Calculated properties

Task: estimate the PBEsol result for Na replacing Al in cubic AlN (F-43m, no. 216) (1-in-27 replacement).
Answer: substitution energy 7.10 eV

Q: What does SG4 give for Lu2S2Te (Immm)?
A: The calculated min. direct gap is 2.137 eV.